Computed values

1. β-Si3N4(0001) with 6.0 NH2 and 6.0 NH per nm², those unreacted N-H bonds that were held in place (15 per cell) around the step Ru(dmbd)(CO)3 → Ru(dmbd)(CO)2* + CO (dmbd = 2,3-dimethylbutadiene), 1.5 nm² cell: finite-field PBEsol (remark: not checked against measurements; each bond is taken as a local mode) pre-reaction IR intensity summed over their stretching modes, with the field perpendicular to the surface 172 km/mol